Simulation summary

At the r2SCAN+rVV10 on rescaled r2SCAN geometries level, the bound B–vacancy pair, with the vacancy on the C site, in CHf (space group Fm$\bar{3}$m) (B next to 6 Hf, including the vacancy's formation, B taken from α-rhombohedral B, removed C referred to the pure element) (remark: not checked against measurements) shows a solution energy without ZPE correction of 1.48 eV.